Simulation summary

PET-OMat-S (machine-learned potential) predicts that YbCa (space group Pmmn) (uniaxial strain ε = -0.75% along [100]) (remark: doubtful: it relaxed to a cell whose proportions differ from the given one's by over 8%) has an E_strained − E_unstrained of 0.145 meV atom⁻¹ and a stress along the uniaxial loading direction (positive for tension) of -0.199 GPa.
PET-OMat-S (machine-learned potential) predicts that BAlAsBi (space group R3m) (remark: without LO-TO splitting) has a maximum zone-center phonon frequency (no LO-TO splitting) of 579 cm-1.
PBE+U gives Cr2CaSi2O8 (space group P-3c1) a maximum local spin moment of 2.880 Bohr magnetons.
DFT-PBE predicts that CuAu2LiSe2 (space group P-6m2) (remark: doubtful) has a near-Fermi-level density of states (DOS, window half-width ≈ 0.2 eV) of 0.170 states/eV per atom.
HSEsol predicts that MgI2 (space group R-3m) (+1.5% biaxial strain in the (0001) plane) has a calculated direct gap Eg,dir of 4.446 eV.
DFT-PBEsol predicts that Zn4ReGa (space group F-43m) has a ΔHf of 0.29 eV/atom.
PW91 predicts that InGa3As2Sb2 (space group P3m1) has a volume per atom of 28.4 Å³ per atom.
PET-OMat-S (machine-learned potential) predicts that MoVTiN3 (space group P3m1) has an incompressibility of 288 GPa.
PET-MAD-S 1.6 (machine-learned potential) predicts that PdTiSi2 (space group Pmc2_1) ((010) plane strained biaxially by +2%) has an E_strained − E_unstrained of 4.909 meV atom⁻¹ and a mean in-plane stress σ∥ (positive = tensile) of 2.749 GPa.
DFT-HSE06 predicts that ordered CrSe0.5Te0.5 (space group P-3m1) has a magnetic moment per atom of 2.00 μ_B/atom.
In the lab, PtSi (Pnma) shows a = 5.93 Å (oP8, on the paper's own axes) and a density of 12.4 g/cm³ (300 K). DFT-PBE gives orthorhombic platinum monosilicide (space group Pnma) a unit cell dimension a of 5.654 angstrom, a cell length b of 3.630 angstrom, a c-axis lattice parameter of 5.996 angstrom, a ρ of 12.04 g cm⁻³, a ⟨dNN⟩ of 2.437 angstrom and a closest interatomic contact involving platinum of 2.437 angstrom.
DFT-PBE gives NbRuO4 (space group Cmmm) ((100) plane strained biaxially by +0.8%) a near-Fermi-level density of states (DOS, window half-width ≈ 0.2 eV) of 0.650 states/eV per atom and a maximum local spin moment of 0.025 Bohr magnetons.
Measurements on PdCo (Fm-3m) find a saturation moment per atom of 1.16 μB (extrapolated to 0 K and infinite field, magnetic induction). DFT-r2SCAN gives PdCo (space group P-6m2) a magnetic moment per atom of 1.12 μ_B/atom.
revTPSS predicts that PtIr (space group Cmmm) has a volume per atom of 14.8 Å³ per atom.
PBE+D3(BJ) gives CuSe (space group P4/nmm) (+0.8% uniaxial strain along [110]) a strain averaged over the two transverse directions of -0.251 %.
DFT-r2SCAN predicts that ordered Ca0.5Sr0.5TiO3 (space group Amm2) ((001) plane strained biaxially by -2%) (remark: doubtful) has an E_strained − E_unstrained of 11.43 meV atom⁻¹.